Simulation summary

HSE predicts that Cu2SiSe3 in Cc has a median energy of the optical transitions of 4.868 eV.

r²SCAN predicts that CdZnCaSeO6 in R3 has a median energy of the optical transitions of 9.441 eV.

r²SCAN predicts that Na2TeF6 in P-31c has a median energy of the optical transitions of 8.501 eV and an energy relative to the P312 order of -1.555 meV/atom.

MS-B86bl gives Bi2PbS4 in Cmcm a median energy of the optical transitions of 3.094 eV.

r²SCAN gives HfPbO3 in R3c a median energy of the optical transitions of 7.090 eV.

rev-vdW-DF2 predicts that SeO2 in Pmc21 ((100) in-plane biaxial strain of +1.5%, no out-of-plane cell relaxation) (remark: doubtful: it relaxed to a cell whose proportions differ from the given one's by over 8%) has a median energy of the optical transitions of 6.243 eV, an energy relative to the unstrained cell of 0.466 meV/atom and a mean in-plane stress, positive in tension of 0.728 GPa.

GGA-PBEsol gives CuScLu2O6 in P-1 (remark: doubtful: two programs disagree under PBEsol) a median energy of the optical transitions of 3.790 eV.

r²SCAN gives NaBrF2 in R-3m (-1.2% isotropic strain within the (0001) plane) a median energy of the optical transitions of 8.594 eV, an energy relative to the unstrained cell of 1.052 meV/atom and a mean in-plane stress, positive in tension of -0.551 GPa.